- amorphous-phase InGaZnO4, O atom (neighbours Ga at 1.84 Å (which has 4 O), Ga at 1.85 Å (4 O), In at 2.21 Å (6 O)), defect-free, melt-quenched sample 8, broadened by 1 eV, energy scale aligned to the experimental peak of ZnO: r2SCAN with half a core hole (remark: not checked against measurements; a learned potential made the glass) peak cross-section of the O K-edge absorption (1st of 3 peaks) 1.20 Mb, peak cross-section of the O K-edge absorption (2nd of 3 peaks) 1.03 Mb, peak cross-section of the O K-edge absorption (3rd of 3 peaks) 0.41 Mb